crystal	symmetry	system	functional	remark	result
BaTiGe3O9	P-6c2	-	TASK	-	calculated band gap 4.22 eV
KBaVO4	Pnma	-	r2SCAN meta-GGA	-	depth of the self-trapped electron's level 2.02 eV; electron self-trapping energy 0.93 eV
cerium manganese silicide (CeMn2Si2)	I4/mmm	-	r2SCAN meta-GGA	the magnetic order is undecided	net magnetic moment 0.21 μB per atom
Ag$_2$W$_2$O$_7$	P$\bar{1}$, triclinic	-	r2SCAN meta-GGA	-	formation energy -1.75 eV per atom
D022 VAl$_3$	-	spin-unpolarized	r2SCAN meta-GGA	-	density 3.79 g/cm³; cohesive energy 4.20 eV/atom; states at Fermi level 0.171 per eV per atom
Y$_3$InO$_6$(103)	P1, triclinic	-	r2SCAN meta-GGA	-	surface energy 1.33 J/m²
Nb2Cr2C3	R-3m	-	r2SCAN meta-GGA	-	shear modulus 57 GPa; Young's modulus 155 GPa
La$_5$B$_4$N$_9$(010)	Pbcm, orthorhombic	-	r2SCAN meta-GGA	-	surface energy 1.07 J/m²
YNiGa$_4$	Cmcm, orthorhombic	-	r2SCAN meta-GGA	-	elongation of the equilibrium shape 1.06; flatness of the equilibrium shape 1; share of the equilibrium shape on its main form of face 45 %; mean surface energy of the equilibrium shape 1.15 J/m²; formation energy of a 5 nm particle -0.412 eV per atom; sphericity of the equilibrium shape 0.95
As2Te2S	C2/m	-	r2SCAN+rVV10	-	formation energy -0.04 eV per atom
CaAgF$_5$	P$\bar{1}$, triclinic	-	r2SCAN meta-GGA	-	density 3.56 g/cm³; energy above competing phases 77 meV/atom; cohesive energy 3.77 eV/atom
LaAu$_2$Ga$_2$(112)	P4/nmm, tetragonal	-	r2SCAN meta-GGA	-	work function 3.86 eV